Relaxed structures from a DFT study of Cd on Ga's site at the Sb core of the 30° Shockley partial in GaSb (F-43m)

They can include metastable forms and reference structures, such as a clean host or a free molecule. Learned potentials proposed many of the starting structures, and made any amorphous part.

The defect in the dipole's cell (CdGa287Sb288, charge -1), relaxed in r2SCAN:
576
Lattice="23.1983 -21.2788 1.0439 21.9976 21.2788 -0.9209 0 0 17.3492" pbc="T T T"
Sb 13.516 10.185 -0.396
Ga 16.041 11.057 -0.254
Ga 31.074 11.066 -0.305
Sb 18.597 6.628 -0.207
Sb 26.127 6.622 -0.165
Ga 21.107 7.505 -0.167
Ga 28.621 7.503 -0.22
Sb 21.083 10.162 -0.178
Sb 28.591 10.153 -0.221
Ga 23.589 11.042 -0.169
Sb 16.07 13.721 -0.221
Ga 26.089 14.584 -0.155
Ga 26.196 3.97 -0.109
Sb 23.59 13.699 -0.128
Ga 18.594 14.597 -0.143
Sb 26.116 17.239 -0.071
Sb 18.658 17.255 -0.052
Ga 23.826 0.429 0.045
Ga 21.181 18.154 -0.021
Ga 16.439 0.42 0.076
Sb 14.028 -0.541 0.189
Ga 14.061 -3.162 0.343
Ga 29.064 -3.093 0.259
Sb 34.228 -3.872 0.43
Ga 11.611 -6.822 0.516
Ga 34.211 -6.558 0.529
Sb 11.636 -4.215 0.533
Sb 9.079 -7.584 0.651
Ga 6.604 -3.134 0.787
Ga 36.774 -3.033 0.929
Sb 6.602 -0.458 0.98
Ga 4.181 0.482 1.077
Sb 44.595 -0.458 1.188
Ga 42.12 0.445 1.25
Sb 4.563 3.122 1.309
Sb 36.935 -0.389 1.408
Ga 7.126 3.983 1.367
Sb 7.18 6.649 1.476
Ga 37.317 4.057 1.625
Sb 37.355 6.695 1.662
Ga 9.713 7.517 1.684
Ga 12.255 11.102 1.745
Sb 12.35 3.02 1.789
Sb 34.831 3.222 1.827
Sb 14.804 6.625 1.846
Ga 32.36 7.564 1.803
Sb 32.342 10.201 1.834
Ga 14.852 3.959 1.921
Sb 29.886 6.635 1.939
Ga 17.32 7.509 1.945
Sb 17.307 10.171 1.928
Ga 29.945 3.98 2.005
Sb 22.37 6.622 2.01
Ga 24.871 7.502 2.005
Sb 24.84 10.155 1.996
Ga 19.823 11.049 1.988
Ga 27.339 11.035 1.956
Sb 19.838 13.708 2.03
Sb 27.331 13.684 1.993
Sb 10.35 -0.69 2.063
Sb 32.521 -0.432 2.129
Sb 19.934 3.086 2.051
Sb 27.461 3.089 2.062
Ga 22.434 3.967 2.069
Ga 22.348 14.593 2.052
Sb 22.397 17.25 2.143
Ga 24.903 18.149 2.125
Sb 25.133 -0.454 2.204
Ga 20.109 0.438 2.245
Ga 27.623 0.436 2.163
Sb 17.632 -0.453 2.289
Ga 12.741 0.406 2.258
Sb 20.263 -18.169 2.384
Ga 22.766 -17.268 2.35
Sb 22.836 -14.612 2.429
Ga 25.347 -13.726 2.439
Ga 22.831 -6.641 2.436
Sb 22.772 -3.988 2.364
Ga 17.758 -3.107 2.398
Ga 25.272 -3.106 2.368
Ga 17.851 -13.71 2.496
Sb 17.856 -11.062 2.522
Sb 25.371 -11.068 2.47
Ga 20.353 -10.178 2.472
Ga 27.886 -10.186 2.514
Sb 20.331 -7.526 2.453
Sb 27.878 -7.526 2.487
Sb 15.29 -4.044 2.503
Sb 30.352 -3.975 2.472
Ga 32.862 -3.049 2.526
Ga 15.326 -6.686 2.551
Ga 30.392 -6.634 2.569
Ga 10.341 -3.277 2.645
Sb 32.937 -11.083 2.68
Ga 12.851 -10.224 2.67
Sb 12.839 -7.586 2.704
Sb 35.477 -7.496 2.734
Ga 34.81 0.709 2.661
Ga 7.825 -6.717 2.838
Sb 7.841 -4.077 2.901
Ga 38.01 -6.651 2.98
Ga 8.097 0.441 3.02
Sb 38.065 -3.989 3.071
Ga 40.614 -3.126 3.17
Sb 3.025 -0.461 3.245
Ga 0.559 0.455 3.301
Sb 40.888 -0.471 3.405
Ga 38.422 0.395 3.506
Sb 8.428 3.063 3.527
Sb 38.538 3.086 3.736
Ga 11.004 3.872 3.887
Sb 10.992 6.57 3.875
Ga 36.113 7.558 3.852
Sb 13.515 10.178 3.941
Ga 33.626 4.172 3.988
Sb 33.59 6.778 3.984
Ga 13.512 7.496 3.988
Ga 31.095 11.054 4.029
Sb 16.144 3.081 4.139
Sb 18.593 6.624 4.132
Ga 28.633 7.517 4.113
Sb 28.599 10.167 4.114
Ga 16.037 11.059 4.085
Sb 16.058 13.726 4.121
Sb 23.711 3.086 4.248
Sb 31.208 3.094 4.157
Ga 18.658 3.965 4.201
Ga 26.201 3.97 4.226
Sb 26.14 6.625 4.17
Ga 21.104 7.504 4.171
Sb 21.084 10.162 4.158
Ga 23.591 11.047 4.168
Sb 23.603 13.705 4.207
Ga 18.582 14.595 4.202
Ga 26.108 14.593 4.18
Ga 31.278 0.413 4.308
Sb 18.637 17.253 4.3
Sb 26.156 17.252 4.26
Ga 21.156 18.15 4.326
Sb 21.41 -0.453 4.394
Sb 28.809 -0.451 4.386
Ga 16.293 0.434 4.416
Ga 23.89 0.436 4.37
Sb 23.995 -18.161 4.515
Ga 26.519 -17.261 4.528
Ga 21.516 -3.106 4.527
Sb 13.791 -0.487 4.54
Ga 19.022 -17.275 4.572
Sb 19.086 -14.619 4.645
Sb 26.595 -14.604 4.614
Ga 21.586 -13.727 4.607
Sb 21.602 -11.07 4.637
Ga 24.107 -10.184 4.634
Sb 24.091 -7.528 4.614
Ga 19.083 -6.649 4.627
Ga 26.6 -6.649 4.64
Sb 19.027 -3.997 4.561
Sb 26.545 -3.994 4.56
Ga 14.017 -3.135 4.649
Ga 29.049 -3.095 4.602
Ga 29.121 -13.725 4.676
Sb 29.157 -11.059 4.698
Ga 16.612 -10.195 4.708
Sb 16.594 -7.552 4.701
Sb 14.122 -11.09 4.804
Ga 31.68 -10.169 4.82
Sb 31.696 -7.492 4.765
Sb 34.246 -3.875 4.765
Ga 11.555 -6.66 4.862
Ga 34.218 -6.56 4.863
Sb 11.53 -3.996 4.884
Sb 9.075 -7.578 4.988
Ga 6.669 -3.146 5.116
Ga 36.816 -3.078 5.245
Sb 6.902 -0.478 5.235
Ga 34.899 0.703 5.174
Ga 4.407 0.452 5.353
Sb 44.5 -0.46 5.568
Ga 42.025 0.448 5.643
Sb 4.594 3.111 5.634
Sb 37.182 -0.46 5.692
Ga 7.141 3.978 5.692
Sb 7.192 6.645 5.799
Ga 37.344 4.061 5.922
Sb 37.366 6.696 5.998
Ga 9.726 7.498 6.006
Sb 34.874 3.2 6.077
Ga 12.255 11.101 6.08
Sb 12.317 3.022 6.163
Sb 14.795 6.614 6.191
Ga 32.354 7.576 6.187
Sb 32.342 10.211 6.193
Ga 14.845 3.944 6.275
Ga 29.937 3.987 6.304
Sb 22.376 6.623 6.345
Sb 29.881 6.641 6.278
Ga 17.317 7.502 6.285
Ga 24.876 7.503 6.337
Sb 17.307 10.165 6.263
Sb 24.842 10.156 6.332
Ga 19.824 11.044 6.324
Ga 27.34 11.033 6.295
Sb 27.329 13.683 6.337
Sb 32.747 -0.374 6.41
Sb 19.947 3.089 6.39
Sb 27.456 3.091 6.403
Ga 22.446 3.969 6.406
Sb 19.845 13.703 6.362
Ga 22.355 14.593 6.383
Ga 24.92 18.156 6.447
Sb 17.653 -0.458 6.546
Ga 20.131 0.439 6.528
Ga 27.581 0.438 6.547
Sb 22.412 17.251 6.468
Sb 25.108 -0.457 6.572
Sb 20.245 -18.166 6.729
Ga 22.754 -17.265 6.695
Sb 22.774 -3.992 6.709
Ga 17.762 -3.111 6.716
Ga 25.273 -3.108 6.71
Ga 12.571 0.414 6.74
Sb 22.827 -14.609 6.771
Ga 17.861 -13.715 6.83
Ga 25.338 -13.716 6.781
Sb 25.37 -11.059 6.808
Ga 20.358 -10.18 6.814
Sb 20.334 -7.529 6.799
Sb 27.887 -7.514 6.824
Ga 22.833 -6.645 6.779
Sb 15.284 -4.021 6.804
Sb 30.375 -3.948 6.803
Ga 32.89 -3.009 6.848
Sb 17.863 -11.07 6.865
Ga 27.887 -10.175 6.854
Ga 15.328 -6.672 6.864
Ga 30.403 -6.612 6.901
Sb 32.942 -11.097 7.01
Ga 12.854 -10.226 6.973
Sb 12.845 -7.588 6.973
Sb 35.471 -7.497 7.075
Ga 7.824 -6.724 7.182
Ga 10.313 -3.261 7.157
Ga 38.001 -6.648 7.331
Sb 7.821 -4.085 7.274
Sb 38.043 -3.984 7.439
Ga 40.587 -3.115 7.522
Sb 3.104 -0.452 7.498
Ga 7.941 0.476 7.515
Ga 0.629 0.455 7.574
Sb 10.296 -0.667 7.756
Sb 40.761 -0.452 7.804
Ga 38.277 0.485 7.946
Sb 8.396 3.092 7.886
Sb 38.51 3.143 8.089
Sb 10.983 6.584 8.219
Ga 36.111 7.566 8.188
Ga 10.988 3.893 8.258
Ga 33.641 4.01 8.299
Sb 33.626 6.666 8.309
Ga 13.509 7.502 8.33
Sb 13.516 10.182 8.276
Ga 16.042 11.054 8.42
Ga 31.078 11.069 8.369
Sb 16.169 3.085 8.481
Sb 31.174 3.123 8.484
Ga 18.671 3.98 8.538
Sb 18.604 6.635 8.469
Sb 26.13 6.625 8.51
Ga 21.114 7.51 8.507
Ga 28.624 7.506 8.455
Sb 21.087 10.166 8.497
Sb 28.594 10.158 8.453
Ga 23.593 11.047 8.506
Sb 16.07 13.719 8.452
Sb 23.595 13.704 8.546
Ga 18.593 14.595 8.531
Ga 26.096 14.59 8.519
Ga 31.406 0.481 8.554
Sb 23.709 3.084 8.59
Ga 26.2 3.973 8.566
Sb 26.125 17.246 8.601
Sb 18.658 17.254 8.622
Sb 21.356 -0.453 8.733
Sb 28.915 -0.442 8.688
Ga 16.471 0.445 8.717
Ga 23.839 0.432 8.717
Ga 21.181 18.153 8.654
Sb 24.01 -18.161 8.841
Sb 14.028 -0.485 8.781
Ga 19.018 -17.27 8.921
Ga 26.532 -17.264 8.853
Sb 26.601 -14.606 8.94
Sb 19.011 -3.994 8.897
Sb 26.557 -3.984 8.898
Ga 21.502 -3.105 8.861
Ga 29.066 -3.091 8.935
Sb 19.082 -14.614 8.99
Ga 21.583 -13.725 8.95
Ga 29.128 -13.733 9.005
Sb 21.606 -11.068 8.979
Sb 29.158 -11.064 9.031
Ga 16.6 -10.197 9.039
Ga 24.112 -10.181 8.976
Sb 16.577 -7.55 9.028
Sb 24.1 -7.524 8.954
Ga 19.068 -6.647 8.964
Ga 26.609 -6.641 8.978
Ga 14.048 -3.147 8.98
Sb 14.098 -11.065 9.143
Ga 31.678 -10.166 9.144
Sb 31.69 -7.49 9.097
Sb 34.226 -3.871 9.104
Ga 11.617 -6.822 9.189
Ga 34.21 -6.556 9.202
Sb 11.634 -4.209 9.204
Sb 9.084 -7.579 9.327
Ga 6.616 -3.128 9.463
Ga 36.773 -3.033 9.603
Sb 6.662 -0.45 9.633
Ga 4.223 0.479 9.735
Sb 44.594 -0.459 9.864
Ga 42.12 0.445 9.926
Sb 4.569 3.124 9.981
Sb 36.932 -0.388 10.084
Ga 7.128 3.99 10.052
Sb 7.182 6.656 10.145
Ga 37.316 4.057 10.301
Sb 37.356 6.695 10.339
Ga 9.712 7.532 10.337
Ga 12.257 11.108 10.415
Sb 12.359 3.045 10.488
Sb 34.831 3.223 10.503
Sb 14.811 6.636 10.524
Ga 32.361 7.567 10.477
Sb 32.343 10.205 10.508
Ga 14.866 3.972 10.611
Sb 29.887 6.637 10.614
Ga 17.328 7.516 10.623
Sb 17.312 10.177 10.603
Ga 27.343 11.04 10.631
Sb 10.392 -0.666 10.684
Sb 19.942 3.091 10.733
Sb 27.462 3.09 10.738
Ga 22.441 3.971 10.745
Ga 29.946 3.982 10.68
Sb 22.375 6.626 10.685
Ga 24.875 7.506 10.679
Sb 24.844 10.159 10.67
Ga 19.827 11.053 10.662
Sb 19.841 13.712 10.703
Sb 27.337 13.691 10.668
Ga 22.352 14.596 10.725
Sb 32.52 -0.432 10.805
Ga 27.622 0.437 10.84
Sb 22.403 17.253 10.815
Ga 24.911 18.152 10.798
Sb 17.642 -0.451 10.937
Sb 25.133 -0.453 10.882
Ga 12.78 0.43 10.898
Ga 20.117 0.441 10.897
Ga 22.767 -17.267 11.026
Sb 22.772 -3.987 11.042
Ga 25.273 -3.105 11.044
Sb 20.263 -18.169 11.061
Sb 22.836 -14.612 11.106
Ga 25.347 -13.726 11.116
Sb 25.371 -11.067 11.146
Ga 20.354 -10.177 11.149
Sb 20.332 -7.525 11.131
Ga 22.832 -6.64 11.112
Sb 15.287 -4.034 11.146
Sb 30.353 -3.974 11.148
Ga 17.759 -3.106 11.063
Ga 17.851 -13.71 11.174
Sb 17.856 -11.062 11.2
Ga 27.887 -10.186 11.19
Sb 27.879 -7.526 11.163
Ga 15.325 -6.678 11.203
Ga 30.393 -6.634 11.243
Ga 32.862 -3.049 11.201
Sb 32.937 -11.073 11.339
Ga 12.85 -10.213 11.346
Ga 10.351 -3.251 11.318
Ga 34.809 0.71 11.338
Sb 12.837 -7.571 11.385
Sb 35.477 -7.492 11.406
Ga 7.832 -6.708 11.514
Sb 7.852 -4.066 11.576
Ga 38.011 -6.649 11.653
Sb 38.065 -3.988 11.744
Ga 8.136 0.46 11.689
Ga 40.614 -3.125 11.844
Sb 3.051 -0.459 11.906
Ga 0.579 0.455 11.967
Sb 40.887 -0.471 12.08
Ga 38.422 0.396 12.181
Sb 8.444 3.085 12.202
Sb 38.538 3.086 12.411
Sb 10.987 6.627 12.526
Ga 36.112 7.563 12.527
Ga 11.005 3.955 12.563
Sb 13.52 10.195 12.613
Ga 33.625 4.174 12.663
Sb 33.59 6.781 12.659
Ga 13.518 7.517 12.663
Ga 31.096 11.061 12.703
Sb 16.145 3.086 12.824
Sb 31.208 3.094 12.833
Sb 18.598 6.631 12.809
Sb 26.14 6.626 12.845
Ga 21.107 7.508 12.845
Ga 28.634 7.52 12.788
Sb 21.087 10.166 12.833
Sb 28.6 10.17 12.789
Ga 23.594 11.05 12.842
Ga 16.042 11.069 12.759
Sb 16.062 13.735 12.794
Sb 23.71 3.087 12.926
Ga 18.654 3.972 12.879
Ga 26.2 3.971 12.902
Sb 23.605 13.708 12.881
Ga 18.586 14.6 12.876
Ga 26.109 14.596 12.854
Sb 26.16 17.255 12.934
Ga 23.876 0.435 13.044
Ga 31.276 0.413 12.984
Sb 18.641 17.257 12.973
Ga 21.16 18.153 12.998
Sb 13.851 -0.488 13.129
Sb 28.807 -0.452 13.064
Sb 21.392 -0.449 13.067
Ga 16.311 0.43 13.058
Sb 24 -18.161 13.187
Ga 19.022 -17.273 13.248
Ga 26.524 -17.263 13.203
Sb 19.017 -3.991 13.235
Sb 26.544 -3.994 13.237
Ga 21.507 -3.102 13.199
Sb 19.086 -14.616 13.322
Sb 26.599 -14.605 13.287
Ga 21.586 -13.725 13.283
Sb 21.602 -11.068 13.314
Ga 24.108 -10.183 13.311
Sb 24.09 -7.527 13.291
Ga 19.076 -6.642 13.3
Ga 26.6 -6.649 13.316
Ga 14.03 -3.115 13.291
Ga 29.049 -3.096 13.279
Ga 29.125 -13.726 13.353
Sb 29.159 -11.06 13.373
Ga 16.608 -10.181 13.38
Sb 16.585 -7.535 13.368
Sb 31.698 -7.494 13.437
Sb 34.247 -3.874 13.439
Sb 14.121 -11.083 13.478
Ga 31.683 -10.171 13.491
Ga 11.55 -6.62 13.54
Ga 34.219 -6.56 13.537
Sb 11.529 -3.948 13.576
Sb 9.079 -7.57 13.664
Ga 6.674 -3.143 13.793
Ga 34.899 0.704 13.849
Ga 36.816 -3.077 13.919
Sb 6.922 -0.476 13.905
Ga 4.423 0.451 14.021
Sb 44.509 -0.458 14.234
Ga 42.032 0.448 14.313
Sb 4.598 3.11 14.307
Sb 37.181 -0.46 14.366
Ga 7.146 3.974 14.374
Sb 7.197 6.642 14.474
Ga 37.344 4.062 14.596
Sb 37.365 6.699 14.671
Ga 9.728 7.509 14.683
Sb 12.288 3.128 14.778
Sb 34.874 3.201 14.752
Ga 12.256 11.105 14.756
Ga 14.81 3.981 14.934
Sb 14.81 6.644 14.863
Ga 32.353 7.578 14.862
Sb 17.314 10.182 14.937
Sb 32.341 10.213 14.868
Ga 29.936 3.987 14.979
Sb 22.371 6.621 15.02
Sb 29.88 6.641 14.952
Ga 17.324 7.523 14.96
Ga 24.872 7.498 15.012
Sb 24.836 10.15 15.007
Ga 27.334 11.026 14.97
Ga 19.83 11.053 14.999
Sb 19.848 13.71 15.036
Sb 27.318 13.672 15.013
Sb 32.747 -0.375 15.085
Sb 19.938 3.087 15.066
Sb 27.454 3.09 15.078
Ga 22.437 3.966 15.083
Ga 22.358 14.597 15.058
Sb 22.414 17.254 15.142
Ga 24.921 18.158 15.122
Sb 17.628 -0.452 15.229
Sb 25.097 -0.457 15.247
Ga 20.107 0.436 15.208
Ga 27.573 0.436 15.222
Sb 20.248 -18.166 15.403
Ga 22.757 -17.266 15.368
Sb 22.83 -14.61 15.445
Sb 22.766 -3.988 15.384
Ga 17.747 -3.103 15.391
Ga 25.266 -3.108 15.385
Cd 12.53 0.435 15.392
Ga 17.858 -13.706 15.504
Ga 25.342 -13.718 15.454
Sb 17.858 -11.059 15.538
Sb 25.372 -11.059 15.482
Ga 20.354 -10.175 15.488
Ga 27.89 -10.177 15.529
Sb 20.327 -7.523 15.473
Sb 27.888 -7.515 15.499
Ga 15.322 -6.654 15.537
Ga 22.827 -6.642 15.453
Sb 15.268 -4.005 15.476
Sb 30.376 -3.952 15.478
Ga 32.891 -3.01 15.523
Ga 12.85 -10.215 15.644
Sb 12.839 -7.576 15.644
Ga 30.406 -6.617 15.577
Sb 32.942 -11.089 15.686
Sb 35.472 -7.494 15.75
Ga 7.81 -6.738 15.857
Ga 10.28 -3.242 15.868
Ga 38.003 -6.646 16.005
Sb 7.806 -4.106 15.951
Sb 38.045 -3.982 16.113
Ga 40.589 -3.114 16.195
Sb 3.107 -0.45 16.167
Ga 7.899 0.446 16.227
Ga 0.632 0.455 16.243
Sb 10.219 -0.683 16.529
Sb 40.765 -0.451 16.475
Ga 38.28 0.485 16.619
Sb 8.391 3.07 16.561
Sb 38.511 3.143 16.762
Ga 10.979 3.915 16.896
Sb 10.973 6.6 16.906
Ga 36.11 7.567 16.86
Ga 33.64 4.011 16.973
Sb 33.626 6.667 16.983
Ga 13.504 7.505 17.001
Sb 16.14 3.067 17.138
Ga 31.405 0.48 17.228
Sb 31.174 3.123 17.158
Ga 18.642 3.968 17.208
Sb 23.704 3.082 17.264
Sb 21.339 -0.452 17.415
Sb 28.913 -0.443 17.36
Sb 24.011 -18.162 17.515
Ga 26.534 -17.266 17.526
Ga 21.493 -3.103 17.538
Ga 19.019 -17.269 17.593
Sb 26.604 -14.608 17.614
Ga 21.583 -13.724 17.622
Ga 24.111 -10.18 17.649
Sb 24.098 -7.524 17.626
Ga 19.061 -6.642 17.64
Sb 19.001 -3.989 17.571
Sb 26.555 -3.985 17.571
Sb 19.081 -14.612 17.662
Ga 29.133 -13.736 17.68
Sb 21.605 -11.067 17.651
Sb 29.16 -11.067 17.707
Ga 16.595 -10.186 17.715
Sb 16.568 -7.536 17.705
Ga 26.608 -6.642 17.651
Sb 14.097 -11.064 17.813
Ga 31.682 -10.173 17.827
Sb 31.692 -7.495 17.776
